PBEsol predicts that Ag$_{5}$As in R32, rhombohedral (-0.8% biaxial strain in the (0001) plane) has a total density of states (TDOS) at E$_{F}$ of 0.301 states/eV per atom, a strain-induced change in total energy of 1.028 meV per atom and a mean in-plane normal stress in the tension-positive convention of -1.205 GPa. PW91 predicts that Mg$_{6}$LaCu in Amm2, orthorhombic (at 1.5 GPa) has a total density of states (TDOS) at E$_{F}$ of 0.380 states/eV per atom. AM05 predicts that zinc-blende Sn$_{0.5}$Ge$_{0.5}$ (at 1.5 GPa) has a total density of states (TDOS) at E$_{F}$ of 0.037 states/eV per atom. LDA predicts that TaMoCN in Cm, monoclinic has a total density of states (TDOS) at E$_{F}$ of 0.141 states/eV per atom. WC gives a 2D form of TiPO$_{3}$ a total density of states (TDOS) at E$_{F}$ of 0.287 states/eV per atom, a spin polarisation of the electronic states near the Fermi level of -73.69 % and a largest local spin magnetic moment μ$_{spin}$ of 0.820 Bohr magnetons. LDA predicts that Ba$_{2}$TiPbO$_{6}$ in P4/mmm, tetragonal has a total density of states (TDOS) at E$_{F}$ of 0.026 states/eV per atom. PBEsol gives NiIrSi$_{2}$ in P2$_{1}$, monoclinic (at 12 GPa) a total density of states (TDOS) at E$_{F}$ of 0.330 states/eV per atom. PBEsol gives YAl$_{2}$Si$_{2}$ in P-3m1, trigonal (at 4 GPa) a total density of states (TDOS) at E$_{F}$ of 0.319 states/eV per atom. PBEsol gives B1 ScP a total density of states (TDOS) at E$_{F}$ of 0.126 states/eV per atom. PBE predicts that CoNiSi$_{2}$Ge$_{2}$ in R-3m, rhombohedral has a total density of states (TDOS) at E$_{F}$ of 0.208 states/eV per atom. PBE+D3+SOC gives Ag$_{2}$O in P-3m1, trigonal (on the lattice of Ag2F) a total density of states (TDOS) at E$_{F}$ of 1.075 states/eV per atom and a mean Fermi velocity ⟨v$_{F}$⟩ of 1.992 10⁵ m/s. LDA predicts that ZrPbS in P4/nmm, tetragonal (at 0.5 GPa) (remark: doubtful) has a total density of states (TDOS) at E$_{F}$ of 0.380 states/eV per atom.